1. PtAl2 (Fm-3m), Ca on Al's site, rich limits set by the pure elements or spontaneous vacancies, ignoring other compounds: r2SCAN (remark: not checked against measurements) dissolution energy of Ca from bulk Ca (Pt-rich) -0.28 eV, dissolution energy of Ca from bulk Ca (Al-rich) 1.17 eV
2. Nb4N3 (I4/mmm), indium dopant on a niobium site (In_{Nb}), lowest-energy inequivalent site, rich limits bounded by the elemental phases or spontaneous vacancy formation, competing compounds not considered: PBEsol on r2SCAN geometries (remark: not checked against measurements) dissolution energy of In from bulk In (Nb-rich) 3.71 eV, dissolution energy of In from bulk In (N-rich) 1.67 eV
3. excess Ga atom in non-crystalline La2Si2O7, total cell charge 0, mean over cells of the lowest-energy site: r2SCAN (remark: not checked against measurements; a learned potential made the glass) incorporation energy with respect to bulk Ga 1.85 eV, solution energy relative to an isolated Ga atom -0.99 eV
4. trinickel silicide (Pm-3m), rhodium dopant on a nickel site (Rh_{Ni}), Δμi ≤ 0 and vacancy E_f ≥ 0 as the only bounds on the rich limits, no limits from other compounds: PBEsol on r2SCAN geometries (remark: not checked against measurements) dissolution energy of Rh from bulk Rh (Ni-rich) 0.29 eV, dissolution energy of Rh from bulk Rh (Si-rich) -0.42 eV
5. Ru2Al3 (I4/mmm), calcium dopant on an aluminum site (Ca_{Al}), lowest-energy inequivalent site, rich limits bounded by the elemental phases or spontaneous vacancy formation, competing compounds not considered: optB86b-vdW on r2SCAN geometries (remark: not checked against measurements) dissolution energy of Ca from bulk Ca (Ru-rich) 1.47 eV, dissolution energy of Ca from bulk Ca (Al-rich) 2.59 eV
6. niobium diboride (P6/mmm), interstitial lithium (Li_{i}): optB86b-vdW on r2SCAN geometries (remark: not checked against measurements; it pushes an atom of B off its site) heat of solution of Li from bulk lithium 6.15 eV
7. RuTi (Pm-3m), sodium dopant on a titanium site (Na_{Ti}), Δμi ≤ 0 and vacancy E_f ≥ 0 as the only bounds on the rich limits, no limits from other compounds: RPBE on r2SCAN geometries (remark: not checked against measurements; may not be converged with the cell's size) dissolution energy of Na from bulk Na (Ru-rich) 1.92 eV, dissolution energy of Na from bulk Na (Ti-rich) 3.40 eV
8. iridium dioxide (P4_2/mnm), manganese dopant on an iridium site (Mn_{Ir}), Δμi ≤ 0 and vacancy E_f ≥ 0 as the only bounds on the rich limits, no limits from other compounds: PBEsol on r2SCAN geometries (remark: not checked against measurements) dissolution energy of Mn from bulk Mn (Ir-rich) -2.41 eV, dissolution energy of Mn from bulk Mn (O-rich) -5.07 eV